{"formula": "Ta(NH₂)Cl₂_ads → Ta(HCl)(NH)Cl_ads on TaN(10-11) (ε phase, N surface termination)", "xc": "harmonic transition-state theory on RPBE//rev-vdW-DF2", "lg(k_fwd/s⁻¹) at 200 °C": -12.8, "lg(k_fwd/s⁻¹) at 300 °C": -8.1, "lg(k_fwd/s⁻¹) at 400 °C": -4.8, "log10 of the reverse rate coefficient in s⁻¹ at 300 °C": 1.9}
{"formula": "surface reaction CH₃CH(CH₂)NC(CH₃)NCH(CH₃)CH₃(ads) + O(ads) → CH₃CH(CH)NC(CH₃)NCH(CH₃)CH₃(ads) + OH(ads) on Co(0001)", "xc": "harmonic transition-state theory on r2SCAN+rVV10//rev-vdW-DF2", "remark": "the same calculation in rev-vdW-DF2 missed its lab check on barriers; its magnetic state may differ from rev-vdW-DF2's", "log10 of the forward rate constant in s⁻¹ at 200 °C, per site at unit coverages": 3.6, "log10 of the forward rate constant in s⁻¹ at 300 °C, per site at unit coverages": 5.3, "log10 of the forward rate constant in s⁻¹ at 400 °C, per site at unit coverages": 6.5, "log10 of the reverse reaction rate per site in s⁻¹ at unit coverages and 300 °C": 6.1}
{"formula": "reaction MoCp(CO)2(NO)* → MoCp(CO)2* + NO* on Mo(110) precovered with 1.7 (Cp) per nm²", "case": "surface cell area 1.75 nm²", "xc": "harmonic transition-state theory on rev-vdW-DF2", "remark": "this method missed its lab check on clean surfaces' barriers; an adsorbed state may be short-lived; it may split as it lands; the barrier may be too high, as the path starts above the reactants' lowest state; may be too fast, as any rise to the separated fragments isn't counted", "lg(k_fwd/s⁻¹) at 200 °C": 5.9, "lg(k_fwd/s⁻¹) at 300 °C": 7.2, "lg(k_fwd/s⁻¹) at 400 °C": 8.0}
{"formula": "dissociation of adsorbed SiCl₃ into adsorbed SiCl₂ and adsorbed Cl on the Ru/Si-terminated (110) surface of CsCl-type RuSi", "xc": "harmonic transition-state theory on r2SCAN+rVV10//rev-vdW-DF2", "remark": "the same calculation in rev-vdW-DF2 missed its lab check on barriers; the saddle is mainly another motion than the bond's breaking", "lg(k_fwd/s⁻¹) at 200 °C": 3.7, "lg(k_fwd/s⁻¹) at 300 °C": 5.3, "lg(k_fwd/s⁻¹) at 400 °C": 6.5, "log10 of the reverse reaction rate per site in s⁻¹ at unit coverages and 300 °C": 8.7}
{"formula": "reaction Ta((CH3)3CN)(N(CH3)2)3* → Ta((CH3)3CN)(CH3NCH2)(N(CH3)2)2* + H* on Si-terminated TaSi2(10-12)", "xc": "harmonic transition-state theory on rev-vdW-DF2", "remark": "this method missed its lab check on barriers", "lg(k_fwd/s⁻¹) at 200 °C": 1.4, "lg(k_fwd/s⁻¹) at 300 °C": 3.3, "lg(k_fwd/s⁻¹) at 400 °C": 4.7, "log10 of the reverse reaction rate per site in s⁻¹ at unit coverages and 300 °C": 0.6, "log10 of the reactive sticking coefficient at 300 °C": -0.2}
{"formula": "transfer of one O atom from adsorbed CH₂C(CH₂)CH₂O to the Ru(0001) surface to leave adsorbed trimethylenemethane (TMM)", "case": "tmm: trimethylenemethane", "xc": "harmonic transition-state theory on RPBE//rev-vdW-DF2", "lg(k_fwd/s⁻¹) at 200 °C": 6.5, "lg(k_fwd/s⁻¹) at 300 °C": 7.7, "lg(k_fwd/s⁻¹) at 400 °C": 8.6, "log10 of the reverse reaction rate per site in s⁻¹ at unit coverages and 300 °C": -3.6}
{"formula": "H abstraction from adsorbed cyclo[CH(SiH₂)CHCHCHCH] giving adsorbed cyclo[CH(SiH)CHCHCHCH] and adsorbed H on Si-terminated C54-TiSi₂(111)", "xc": "harmonic transition-state theory on optB88-vdW//rev-vdW-DF2", "remark": "the same calculation in rev-vdW-DF2 missed its lab check on barriers", "lg(k_fwd/s⁻¹) at 200 °C": 10.3, "lg(k_fwd/s⁻¹) at 300 °C": 10.8, "lg(k_fwd/s⁻¹) at 400 °C": 11.1, "log10 of the reverse reaction rate per site in s⁻¹ at unit coverages and 300 °C": 8.1}
{"formula": "Ru(CH₂C(CH)CH₂)(CO)₃* → Ru(CO)₃* + CH₂C(CH)CH₂* on the Al-terminated RuAl(100) surface", "xc": "harmonic transition-state theory on optB88-vdW//rev-vdW-DF2", "remark": "the same calculation in rev-vdW-DF2 missed its lab check on barriers", "lg(k_fwd/s⁻¹) at 200 °C": 9.3, "lg(k_fwd/s⁻¹) at 300 °C": 10.0, "lg(k_fwd/s⁻¹) at 400 °C": 10.5, "log10 of the reverse reaction rate per site in s⁻¹ at unit coverages and 300 °C": 2.3}
{"formula": "the reaction CH3NH* → CH2NH* + H* on Al-terminated Al3Ta(110)", "xc": "harmonic transition-state theory on optB88-vdW//rev-vdW-DF2", "remark": "the same calculation in rev-vdW-DF2 missed its lab check on barriers", "lg(k_fwd/s⁻¹) at 200 °C": -6.4, "lg(k_fwd/s⁻¹) at 300 °C": -3.1, "lg(k_fwd/s⁻¹) at 400 °C": -0.8, "log10 of the reverse reaction rate per site in s⁻¹ at unit coverages and 300 °C": 6.9}
{"formula": "CH₂CHCH₂(ad) → CH₂CHCH(ad) + H(ad) on Co/Si-terminated CoSi(100) precovered with 13.7 × 10¹⁴ Si atoms/cm²", "case": "surface cell area 1.17 nm²", "xc": "harmonic transition-state theory on r2SCAN+rVV10//rev-vdW-DF2", "remark": "the same calculation in rev-vdW-DF2 missed its lab check on clean surfaces' barriers; the surface itself rearranges; the layer rearranges into a higher form than its reference, and a lower one may exist; the barrier may be far too high, as the path may not begin at the reactant's lowest pose; the slab's lower magnetic state isn't used", "lg(k_fwd/s⁻¹) at 200 °C": -7.7, "lg(k_fwd/s⁻¹) at 300 °C": -3.9, "lg(k_fwd/s⁻¹) at 400 °C": -1.2}
{"formula": "elementary step SiHF₃* → SiF₃* + H* on the Si-terminated (011) surface of PtSi (axes b < a < c)", "xc": "harmonic transition-state theory on r2SCAN+rVV10//rev-vdW-DF2", "remark": "the same calculation in rev-vdW-DF2 missed its lab check on barriers", "lg(k_fwd/s⁻¹) at 200 °C": 8.7, "lg(k_fwd/s⁻¹) at 300 °C": 9.2, "lg(k_fwd/s⁻¹) at 400 °C": 9.6, "log10 of the reverse reaction rate per site in s⁻¹ at unit coverages and 300 °C": -2.7, "log10 of the reactive sticking coefficient at 300 °C": -3.9}
{"formula": "θ-CuAl₂(001), Al-terminated: cyclo[CH₂CH₂CH₂CH₂CH₂CH₂CH₂CH₂]* → cyclo[CH₂CH₂CH₂CH₂CH₂CH₂CH₂CH]* + H*", "xc": "harmonic transition-state theory on optB88-vdW//rev-vdW-DF2", "remark": "the same calculation in rev-vdW-DF2 missed its lab check on barriers", "lg(k_fwd/s⁻¹) at 200 °C": -1.8, "lg(k_fwd/s⁻¹) at 300 °C": 0.7, "lg(k_fwd/s⁻¹) at 400 °C": 2.5, "log10 of the reverse reaction rate per site in s⁻¹ at unit coverages and 300 °C": 2.7, "log10 of the reactive sticking coefficient at 300 °C": -10.1}
{"formula": "BN* + * → B* + N* on Al-terminated Al₃Ti(110), with * a surface site", "xc": "harmonic transition-state theory on r2SCAN+rVV10//rev-vdW-DF2", "remark": "the same calculation in rev-vdW-DF2 missed its lab check on barriers", "lg(k_fwd/s⁻¹) at 200 °C": 0.0, "lg(k_fwd/s⁻¹) at 300 °C": 2.2, "lg(k_fwd/s⁻¹) at 400 °C": 3.7}
{"formula": "Langmuir–Hinshelwood step Ni(CH₂CHCH₂)* + H* → Ni* + CH₃CHCH₂* on the Al/Ni-terminated (110) face of NiAl", "xc": "harmonic transition-state theory on RPBE//rev-vdW-DF2", "remark": "the saddle is only one stage's, and another may be higher; DFT didn't follow the whole path", "log10 of the forward rate constant in s⁻¹ at 200 °C, per site at unit coverages": -2.5, "log10 of the forward rate constant in s⁻¹ at 300 °C, per site at unit coverages": 0.0, "log10 of the forward rate constant in s⁻¹ at 400 °C, per site at unit coverages": 1.8, "log10 of the reverse reaction rate per site in s⁻¹ at unit coverages and 300 °C": 7.5}
{"formula": "surface reaction SiHCl₃* → SiHCl₂* + Cl* on the Ni-terminated δ-Ni₂Si(100) surface (axes b < a < c)", "xc": "harmonic transition-state theory on RPBE//rev-vdW-DF2", "remark": "it probably has a faster way to split", "lg(k_fwd/s⁻¹) at 200 °C": 9.1, "lg(k_fwd/s⁻¹) at 300 °C": 9.7, "lg(k_fwd/s⁻¹) at 400 °C": 10.1, "log10 of the reverse reaction rate per site in s⁻¹ at unit coverages and 300 °C": 6.2, "log10 of the reactive sticking coefficient at 300 °C": -1.7}
{"formula": "the reaction SiH2Cl* → SiHCl* + H* on Cu(111)", "xc": "harmonic transition-state theory on optB88-vdW//rev-vdW-DF2", "remark": "the same calculation in rev-vdW-DF2 missed its lab check on barriers", "lg(k_fwd/s⁻¹) at 200 °C": 10.3, "lg(k_fwd/s⁻¹) at 300 °C": 10.9, "lg(k_fwd/s⁻¹) at 400 °C": 11.3, "log10 of the reverse reaction rate per site in s⁻¹ at unit coverages and 300 °C": 11.3}
{"formula": "CHNH* fragmentation step giving CH* + NH* on a NiSi(111) slab with an Ni/Si mixed termination", "xc": "harmonic transition-state theory on optB88-vdW//rev-vdW-DF2", "remark": "the same calculation in rev-vdW-DF2 missed its lab check on barriers", "lg(k_fwd/s⁻¹) at 200 °C": 3.4, "lg(k_fwd/s⁻¹) at 300 °C": 5.2, "lg(k_fwd/s⁻¹) at 400 °C": 6.4, "log10 of the reverse reaction rate per site in s⁻¹ at unit coverages and 300 °C": 0.5}
{"formula": "the reaction Rh(C2H4)(acac)* → Rh(C2H4)* + acac* on Rh(211)", "case": "acac: acetylacetonate", "xc": "harmonic transition-state theory on r2SCAN+rVV10//rev-vdW-DF2", "remark": "the same calculation in rev-vdW-DF2 missed its lab check on barriers; the slab's lower magnetic state isn't used", "lg(k_fwd/s⁻¹) at 200 °C": 9.8, "lg(k_fwd/s⁻¹) at 300 °C": 10.4, "lg(k_fwd/s⁻¹) at 400 °C": 10.8, "log10 of the reverse reaction rate per site in s⁻¹ at unit coverages and 300 °C": 6.9}
{"formula": "the reaction SiBr2I2* → SiBrI2* + Br* on Si-terminated Mo3Si(110)", "xc": "harmonic transition-state theory on RPBE//rev-vdW-DF2", "remark": "no saddle, and the path may rise further", "lg(k_fwd/s⁻¹) at 200 °C": 10.6, "lg(k_fwd/s⁻¹) at 300 °C": 11.0, "lg(k_fwd/s⁻¹) at 400 °C": 11.2, "log10 of the reverse reaction rate per site in s⁻¹ at unit coverages and 300 °C": 5.7, "log10 of the reactive sticking coefficient at 300 °C": -0.6}
{"formula": "CH₂NH* → CHNH* + H* on Al/Ir-terminated IrAl(110)", "xc": "harmonic transition-state theory on rev-vdW-DF2", "remark": "this method missed its lab check on barriers", "lg(k_fwd/s⁻¹) at 200 °C": 8.6, "lg(k_fwd/s⁻¹) at 300 °C": 9.4, "lg(k_fwd/s⁻¹) at 400 °C": 10.0, "log10 of the reverse reaction rate per site in s⁻¹ at unit coverages and 300 °C": 4.8, "log10 of the reactive sticking coefficient at 300 °C": 0.0}
{"formula": "the reaction AlH2(Me-amd)* → AlH(Me-amd)* + H* on Ir(111)", "case": "Me-amd: N,N'-dimethylacetamidinate", "xc": "harmonic transition-state theory on optB88-vdW//rev-vdW-DF2", "remark": "the same calculation in rev-vdW-DF2 missed its lab check on barriers; a bond is so stretched that an adsorbate may be little more than its pieces", "lg(k_fwd/s⁻¹) at 200 °C": 12.5, "lg(k_fwd/s⁻¹) at 300 °C": 12.7, "lg(k_fwd/s⁻¹) at 400 °C": 12.8, "log10 of the reverse reaction rate per site in s⁻¹ at unit coverages and 300 °C": 12.2}
{"formula": "splitting of chemisorbed SiCl₂F₂ into adsorbed SiClF₂ and a chlorine adatom on Si-terminated NiSi₂(111)", "xc": "harmonic transition-state theory on rev-vdW-DF2", "remark": "this method missed its lab check on barriers", "lg(k_fwd/s⁻¹) at 200 °C": 5.7, "lg(k_fwd/s⁻¹) at 300 °C": 6.8, "lg(k_fwd/s⁻¹) at 400 °C": 7.6, "log10 of the reverse reaction rate per site in s⁻¹ at unit coverages and 300 °C": -0.6, "log10 of the reactive sticking coefficient at 300 °C": -6.8}
{"formula": "CH₃NCH₂(ads) → CH₃N(ads) + CH₂(ads) on CoSi₂(111) with Si termination", "xc": "harmonic transition-state theory on r2SCAN+rVV10//rev-vdW-DF2", "remark": "the same calculation in rev-vdW-DF2 missed its lab check on barriers", "lg(k_fwd/s⁻¹) at 200 °C": 3.4, "lg(k_fwd/s⁻¹) at 300 °C": 5.2, "lg(k_fwd/s⁻¹) at 400 °C": 6.4, "log10 of the reverse reaction rate per site in s⁻¹ at unit coverages and 300 °C": 5.2, "log10 of the reactive sticking coefficient at 300 °C": 0.0}
{"formula": "Ti(C5H5)Cl3(ad) + AlI₂(ad) → Ti(C5H5)Cl2(ad) + AlClI₂(ad) on γ-TiAl(110) (Al-terminated)", "xc": "harmonic transition-state theory on optB88-vdW//rev-vdW-DF2", "remark": "the same calculation in rev-vdW-DF2 missed its lab check on barriers; the saddle is only one stage's, and another may be higher; DFT didn't follow the whole path; further bonds break past the saddle", "log10 of the forward rate constant in s⁻¹ at 200 °C, per site at unit coverages": 10.2, "log10 of the forward rate constant in s⁻¹ at 300 °C, per site at unit coverages": 10.6, "log10 of the forward rate constant in s⁻¹ at 400 °C, per site at unit coverages": 10.8, "log10 of the reverse reaction rate per site in s⁻¹ at unit coverages and 300 °C": 4.5}